Within revPBE+D3(BJ), the (10-10) surface plane of In [#194] (11.6 Å film) is found to have an electronic DOS in a window of about ±0.2 eV centered on the Fermi energy of 0.470 states/eV per atom. Within GGA-PBE, the (10-10) surface plane of PdAuSn2 [#164] (3.7 Å film) is found to have an electronic DOS in a window of about ±0.2 eV centered on the Fermi energy of 0.541 states/eV per atom. The (100) surface plane of CoPdGe2 [#31] (5.1 Å film) was studied in GGA-PBE, where its electronic DOS in a window of about ±0.2 eV centered on the Fermi energy equals 0.706 states/eV per atom. GaAl3As4 [#164] was studied in GGA-PBEsol, where its electronic DOS in a window of about ±0.2 eV centered on the Fermi energy equals 0.297 states/eV per atom. The (11-20) surface plane of LuScPt2Bi2 [#160] (9.3 Å film) was studied in GGA-PBE (remark: doubtful), where its electronic DOS in a window of about ±0.2 eV centered on the Fermi energy equals 0.153 states/eV per atom. The (11-20) surface plane of BaSi2 [#191] (4.1 Å film) was studied in PW91, where its electronic DOS in a window of about ±0.2 eV centered on the Fermi energy equals 0.387 states/eV per atom. Within optB88-vdW, the (010) surface plane of HfTiSi2 [#26] (15.4 Å film) is found to have an electronic DOS in a window of about ±0.2 eV centered on the Fermi energy of 0.615 states/eV per atom. The (001) surface plane of osbornite (TiN) (4.2 Å film) was studied in GGA-PBE, where its electronic DOS in a window of about ±0.2 eV centered on the Fermi energy equals 0.569 states/eV per atom. Within RPBE, the (100) surface plane of VNbO4 [#113] (4.7 Å film) is found to have an electronic DOS in a window of about ±0.2 eV centered on the Fermi energy of 0.404 states/eV per atom, a DOS spin polarization near E_F of 99.99 % and a max. atomic spin moment m_s of 1.769 μ_B. Within DFT-LDA, the (110) surface plane of CuCoAl2 [#123] (6.0 Å film) is found to have an electronic DOS in a window of about ±0.2 eV centered on the Fermi energy of 0.559 states/eV per atom. Within GGA-PBE, the (100) surface plane of TaReSi4 [#12] (7.9 Å film) is found to have an electronic DOS in a window of about ±0.2 eV centered on the Fermi energy of 0.573 states/eV per atom. A (010) surface slab of NbMo (about 9 Å thick ({110} on the underlying cubic axes)) was studied in GGA-PBEsol, where its electronic DOS in a window of about ±0.2 eV centered on the Fermi energy equals 0.957 states/eV per atom. CoTe [#194] was studied in GGA-PBEsol, where its electronic DOS in a window of about ±0.2 eV centered on the Fermi energy equals 0.798 states/eV per atom and its mean Fermi speed equals 3.902 10⁵ m/s. CoNiSi2 [#25] was studied in GGA-PBEsol, where its electronic DOS in a window of about ±0.2 eV centered on the Fermi energy equals 0.405 states/eV per atom, its mean Fermi speed equals 3.695 10⁵ m/s, its DOS spin polarization near E_F equals -18.33 % and its max. atomic spin moment m_s equals 0.256 μ_B. Within GGA-PBEsol, a (010) film of TiSi2 (about 10 Å thick, with Ge for the outermost Si) is found to have an electronic DOS in a window of about ±0.2 eV centered on the Fermi energy of 0.523 states/eV per atom. Within r2SCAN meta-GGA, the (010) surface plane of HfTiSi4 [#38] (3.6 Å film) is found to have an electronic DOS in a window of about ±0.2 eV centered on the Fermi energy of 0.803 states/eV per atom. The (11-20) surface plane of AlIr [#166] (7.0 Å film) was studied in r2SCAN meta-GGA (remark: doubtful), where its electronic DOS in a window of about ±0.2 eV centered on the Fermi energy equals 0.612 states/eV per atom. The (0001) surface plane of delta-Al3Ni2 (4.9 Å film) was studied in PBE+D2 (remark: doubtful), where its electronic DOS in a window of about ±0.2 eV centered on the Fermi energy equals 0.398 states/eV per atom. Ag3In [#12] was studied in r2SCAN meta-GGA (remark: doubtful), where its electronic DOS in a window of about ±0.2 eV centered on the Fermi energy equals 0.275 states/eV per atom. Within GGA-PBE, the (0001) surface of WCoAl [P3112] (6.4 Å film) is found to have an electronic DOS in a window of about ±0.2 eV centered on the Fermi energy of 0.590 states/eV per atom. RuPdZnPb [#99] was studied in r²SCAN+SOC, where its electronic DOS in a window of about ±0.2 eV centered on the Fermi energy equals 0.403 states/eV per atom and its mean Fermi speed equals 4.948 10⁵ m/s. Within GGA-PBE, TiNbSi4 [F222] is found to have an electronic DOS in a window of about ±0.2 eV centered on the Fermi energy of 0.264 states/eV per atom. Within DFT-LDA, a (110) surface slab of LaSe (about 8 Å thick, with Pb for the outermost La) is found to have an electronic DOS in a window of about ±0.2 eV centered on the Fermi energy of 0.535 states/eV per atom. FePtNi [P3m1] was studied in r2SCAN meta-GGA, where its electronic DOS in a window of about ±0.2 eV centered on the Fermi energy equals 0.758 states/eV per atom, its mean Fermi speed equals 4.483 10⁵ m/s, its DOS spin polarization near E_F equals -58.48 % and its max. atomic spin moment m_s equals 3.054 μ_B. Within PW91, the (100) surface plane of BaSrRuO4 [#107] (3.9 Å film) is found to have an electronic DOS in a window of about ±0.2 eV centered on the Fermi energy of 0.699 states/eV per atom. Within PBE+D3(BJ), a nanosheet of Cu2STe [#99] (1 layer) (remark: doubtful) is found to have an electronic DOS in a window of about ±0.2 eV centered on the Fermi energy of 0.512 states/eV per atom. Within DFT-LDA, a nanosheet of 1T-PtSe2 [#164] (4 layers) (remark: doubtful) is found to have an electronic DOS in a window of about ±0.2 eV centered on the Fermi energy of 0.207 states/eV per atom. The (001) surface plane of MgCuO2 [#141] (6.8 Å film) was studied in GGA-PBE, where its electronic DOS in a window of about ±0.2 eV centered on the Fermi energy equals 0.412 states/eV per atom. The (100) surface plane of IrPdGe [#129] (5.8 Å film) was studied in GGA-PBEsol, where its electronic DOS in a window of about ±0.2 eV centered on the Fermi energy equals 0.806 states/eV per atom. Within GGA-PBEsol, the (100) surface plane of Na3Sn [#139] (4.8 Å film) (remark: doubtful) is found to have an electronic DOS in a window of about ±0.2 eV centered on the Fermi energy of 0.520 states/eV per atom. A (001) surface slab of Mo (about 8 Å thick, with Ag for the outermost Mo) was studied in GGA-PBEsol, where its electronic DOS in a window of about ±0.2 eV centered on the Fermi energy equals 0.955 states/eV per atom. Within GGA-PBE, the (11-20) surface plane of Ni2Cu [#164] (6.3 Å film) is found to have an electronic DOS in a window of about ±0.2 eV centered on the Fermi energy of 1.414 states/eV per atom, a DOS spin polarization near E_F of -71.94 % and a max. atomic spin moment m_s of 0.692 μ_B.